DFT results

Q: What does r2SCAN give for S at the Σ7 (321)[-111] symmetric tilt grain boundary in fcc Cu (substituting on the most compressed Cu site, one solute atom per 0.96 nm²) (remark: this method missed its lab check)?
A: The segregation energy from a substitutional site in bulk Cu (negative if bound) is -1.09 eV.